Computed values

- the aqueous equilibrium [Ru(C2H5O7P2)(H2O)4] ⇌ [Ru(C2H5O7P2)(OH)(H2O)3]⁻ + H⁺, ligand, in any protonation state: 1-hydroxyethane-1,1-diphosphonate: PBE0-D3(BJ)/SMD//B3LYP-D4 with no outer waters and a literature proton hydration energy (remark: the same calculation in ωB97M-V/SMD missed its lab check; the method's mean absolute error on like measurements is 4.1 log units) pKa at 25 °C 4.1
- loss of H⁺ from the C₃H₈NO₃⁺ cation to give neutral C₃H₇NO₃ in water, ligand, in any protonation state: L-serinate: r²SCAN-D4/SMD//B3LYP-D4 with 12 explicit outer waters (remark: the method's mean absolute error on like measurements is 2.0 log units) pKa at 25 °C 1.3
- [Ni(C₃H₄N₂)(H₂O)₅]²⁺(aq) ⇌ [Ni(C₃H₄N₂)(OH)(H₂O)₄]⁺(aq) + H⁺(aq), ligand, in any protonation state: imidazole: LC-ωPBE-D3(BJ)/SMD//B3LYP-D4 with no outer waters and a literature proton hydration energy (remark: the same calculation in ωB97M-V/SMD missed its lab check; the method's mean absolute error on like measurements is 4.1 log units) pKa at 25 °C 14.8
- ionization equilibrium [TeO₂(OH)(H₂O)]⁻ ⇌ H⁺ + [TeO₂(OH)₂]²⁻ in water: ωB97M-V/SMD//B3LYP-D4 with 12 explicit outer waters (remark: this method missed its lab check; the method's mean absolute error on like measurements is 1.6 log units) pKa at 25 °C 12.5, standard Gibbs energy of reaction at 25 °C 71.3 kJ/mol